* (201) B7F56InSn16 surface (space group Cm, no. 8): r2SCAN+rVV10 (remark: perhaps lowered by a distortion) specific surface energy 0.3 J m-2